(011̄2) GaF₃ at the fivefold site, reaction Ga(HCOO)2* + F* + HCOOH(g) → Ga(HCOO)3* + HF(g) at a top Ga atom (originally bonded to 5 F), 2.01 nm² supercell by RPBE//r2SCAN+rVV10 (remark: not checked against measurements; a state may be metastable) => reaction energy for uptake of the ligand 1.13 eV
fivefold-coordinated site on the α-AlF₃ (011̄2) surface, reaction Al(NMe2)2* + F* + Ga(NMe2)3(g) → Al(NMe2)3* + GaF(NMe2)2(g) at a top Al atom (originally bonded to 5 F), 1.92 nm² supercell by HSE06-D3(BJ)//r2SCAN+rVV10 (remark: not checked against measurements; a state may be metastable) => reaction energy for uptake of the ligand 0.58 eV
β-ZrF4(100), reaction Zr* + F* + C2H6(g) → Zr(C2H5)* + HF(g) at a top Zr atom (originally bonded to 6 F), 1.54 nm² cell by ωB97M-V//r2SCAN+rVV10 (remark: not checked against measurements) => reaction energy for uptake of the ligand 2.10 eV
(100) ScF₃ at the fivefold site, reaction ScCl* + F* + HCl(g) → ScCl2* + HF(g) at a top Sc atom (originally bonded to 5 F), 1.62 nm² supercell by HSE06-D3(BJ)//r2SCAN+rVV10 (remark: not checked against measurements; a state may be metastable) => reaction energy for uptake of the ligand 0.34 eV
amorphous AlOF (a-AlOF), reaction Al* + F* + CH3OH(g) → Al(OCH3)* + HF(g) at a top Al atom (originally bonded to 4 F and 2 O), rebuilt surface, 1.39 nm² simulation cell by RPBE//r2SCAN+rVV10 (remark: not checked against measurements; one site of one small amorphous model) => reaction energy for uptake of the ligand 0.33 eV
β-ZrF₄(100) with one extra ZrF₄ unit, reaction Zr(C2H5)* + F* + Zn(C2H5)2(g) → Zr(C2H5)2* + ZnF(C2H5)(g) at the added Zr atom (originally bonded to 6 F), 1.54 nm² supercell by r2SCAN+rVV10 (remark: not checked against measurements) => reaction energy for uptake of the ligand 0.99 eV
bare rutile SnO2(110), reaction Sn(Me2amd)* + H(Me2amd)(g) → Sn(Me2amd)2* + H* (on O) (Me2amd = N,N'-dimethylacetamidinate) at a top Sn atom (originally bonded to 5 O), 1.29 nm² cell by RPBE//r2SCAN+rVV10 (remark: not checked against measurements; a state may be metastable; sensitive to the slab's thickness) => reaction energy for uptake of the ligand 1.40 eV
(110) ZnF₂, reaction ZnBr* + F* + SiBr4(g) → ZnBr2* + SiFBr3(g) at a top Zn atom (originally bonded to 5 F), 1.65 nm² supercell by HSE06-D3(BJ)//r2SCAN+rVV10 (remark: not checked against measurements) => reaction energy for uptake of the ligand -0.89 eV
surface-fluorinated monoclinic HfO₂(1̄11) (F coverage: 18.3 atoms/nm²), reaction HfBr* + F* + HBr(g) → HfBr2* + HF(g) at a top Hf atom (originally bonded to already come out onto the surface, 6.3 Å from its site, and has 6 F), rebuilt surface, 1.31 nm² simulation cell by ωB97M-V//r2SCAN+rVV10 (remark: not checked against measurements; the surface has many rebuilt forms, and lower ones may exist; the surface is metastable, as it has a lower form) => reaction energy for uptake of the ligand 0.25 eV
NiCl2(10-14), reaction Ni* + THF(g) → Ni(THF)* at a top Ni atom (originally bonded to 5 Cl), 1.44 nm² cell by r2SCAN+rVV10 (remark: not checked against measurements) => reaction energy for uptake of the ligand -1.10 eV
fluorinated α-Al2O3(0001), with 15.3 F per nm², reaction Al* + F* + Hhfac(g) → Al(hfac)* + HF(g) at a top Al atom (originally bonded to 3 O and 3 F), 1.37 nm² cell by r2SCAN+rVV10 (remark: not checked against measurements; a state may be metastable) => reaction energy for uptake of the ligand 1.67 eV
GaN(0001), with three F for every four top Ga atoms, reaction GaCl2* + F* + SiCl4(g) → GaCl3* + SiFCl3(g) at a top Ga atom (originally bonded to 3 N and 3 F), 1.40 nm² supercell by r2SCAN+rVV10 (remark: not checked against measurements; a state may be metastable; the polar slab has an unscreened field) => reaction energy for uptake of the ligand -0.86 eV